Calculated properties

RPBE predicts that a Si-centred dangling bond with O₂Si back-bonds near the interface of SiO2 grown on Si(111) (1.4 Å into the amorphous SiO2 from interface 1, total charge 0, reaction: Si• + NH3 → Si-NH2 + H) (remark: one path at one site in one model; the bonds that change differ from those named; the released atom ends up bonded, not free; only one step of a longer route, starting from an intermediate; not checked against measurements) has an ETS − EFS of 0.20 eV.
rev-vdW-DF2//r2SCAN+rVV10 predicts that the reaction Al(CH3)2* + H* → AlCH3* + CH4(g) (elimination from an adsorbed fragment; the group's CH3 leaves with the other site's H) at two bonded surface atoms (Al-H and N-Al(CH3)2) on otherwise clean AlN(10-10) (1.23 nm² cell) (remark: not checked against measurements; a higher saddle may lie on the way; the forward barrier counts from a state in which a bond has already changed; the saddle covers only a later part of the step; the saddle covers only part of the step; the surface rearranged as it relaxed) has a reverse activation barrier Ea,r with respect to the adsorbed products of 0.79 eV.
ωB97M-V//r2SCAN+rVV10 gives the etch step *Ti + *OH + HCl(g) → *Ti-Cl + H2O(g) (HCl turning OH into H2O; once the site has reacted with 1 HCl) on bare anatase TiO2(001) (1.28 nm² cell) (remark: not checked against measurements; a higher saddle may lie on the way; a lower path may exist; a spin crossing wasn't calculated; other bonds change too; the path doesn't form the gaseous product; the saddle covers only a later part of the step; the saddle covers only part of the step; the surface is metastable, as it has a lower form) a reverse barrier height referenced to the adsorbed products of 1.85 eV.
RPBE gives an Si2=N• dangling bond near the Si3N4/polar Al0.25Ga0.75N interfaces (2.4 Å into the amorphous Si3N4 from interface 2, the N face, (000-1), of Al0.25Ga0.75N against Si3N4, total charge 0, reaction: N-H + H′2 → N-H′ + HH′) (remark: one path at one site in one model; an end point may not be fully relaxed; more than one step, with one saddle converged; the path dips below its end; not checked against measurements) an ETS − EFS of 1.15 eV.
r2SCAN+rVV10 predicts that the reaction O-SiMe3* + Zr(NMe2)4 → O-Zr(NMe2)3* + SiMe3(NMe2) (inhibitor's displacement; following O-H* + SiMe3(NMe2) → O-SiMe3* + HNMe2; the grafted Si is bonded to one O of the surface) on α-cristobalite SiO2(101) with 4.9 single Si-OH groups per nm² (1.63 nm² cell) (remark: not checked against measurements; a barrierless path may exist; other bonds change too; the saddle may be that of another motion) has an Eb,rev referenced to the adsorbed products of 2.15 eV.